At the rev-vdW-DF2 level, the Langmuir–Hinshelwood step cyclo[C(CHO)CHCHCHCH](a) + O(a) → cyclo[C(CO)CHCHCHCH](a) + OH(a) over Pt(111) (remark: not checked against measurements) shows an energy of reaction with all species adsorbed separately of -0.43 eV. According to r2SCAN, an O atom (bonded to 3 Ga; to 4 Ga without the defect; 3.42 Å from the defect) at interstitial H (charge +1; as a hydroxyl; nearest metals Ga at 2.5 Å, Ga at 2.5 Å, Ga at 2.7 Å, Ga at 2.9 Å and Ga at 3.1 Å) in amorphous Ga2O3 (remark: not checked against measurements; a learned potential made the glass; without the cell's charged background, about 0.2 eV higher per unit of positive charge; with the core hole its sign may differ) has an initial-state O 1s binding energy relative to the average for oxygen in the defect-free film of 0.51 eV and an initial-state O 1s core-level binding energy shift relative to the same atom in the defect-free structure of 0.39 eV. According to DD-PBE0 on HSE06 geometries, a substitutional Au impurity at the Mg site (Au_Mg) in B1 MgO (charge +2, spin 1/2, about D4h symmetry, nucleus: Au with 6 O at 2.02 to 2.21 Å, part of the defect and with the most spin) has a ∫(ρ↑ − ρ↓) dV over the atom's Voronoi cell of 0.391 electrons. According to r²SCAN on HSE06 geometries, an Ag substitutional (Ag_C) in C in Fd-3m, No. 227 (charge 0, spin 3/2, about Td symmetry, nucleus: C with 4 C at 1.54 to 1.56 Å, 2.96 Å from the atom with the most spin, mean of 12 alike) (remark: in a test radical the isotropic part was over 25% off the all-electron value) has a ¹³C isotropic hyperfine parameter a_iso of 4.28 MHz and a ¹³C anisotropic hyperfine parameter b (A∥ = a + 2b) of -0.41 MHz. According to r²SCAN+rVV10, BaO:Ca (rock salt, 1 Ca_Ba in 16 f.u.) (R3m, cell relaxed at zero pressure) (remark: not checked against measurements) has a fractional contribution of oxygen to the valence band edge of 0.86, a fractional contribution of barium to the valence band edge of 0.14 and a Ba character of the CBM of 0.92. According to HISS, a Ge2Si≡Si• center near the interface of HfO2/SiO2 with Si0.75Ge0.25(001) coherently strained to Si (0.6 Å into the Si0.75Ge0.25 from interface 4, the lower (001) face of Si0.75Ge0.25 against SiO2, total charge +1, reaction: Si-H → H in one of that atom's back bonds) (remark: one path at one site in one model; a carrier stays in the bands, so the reacting atoms have another charge; the same calculation in HSE06 missed its lab check) has a forward reaction barrier of 1.73 eV, a reverse barrier of 0.29 eV and an energy of reaction (final minus initial state) of 1.45 eV. At the r2SCAN level, B substituting for Si at the Σ5 (310)[001] symmetric tilt grain boundary in diamond-cubic Si (substituting for Si 3.5 Å from the boundary plane, charge 0, one solute atom per 0.94 nm²) (remark: not checked against measurements; a carrier is delocalized, so it depends on the cell's size) shows an energy change on moving the solute from a substitutional site in bulk Si to the segregation site of -0.04 eV. At the r2SCAN level, a Cl interstitial defect (Cl_i) in bixbyite La2O3 (remark: this charge state isn't settled) shows a nearest-neighbour Cl–O distance, charge state +2 of 1.74 Å.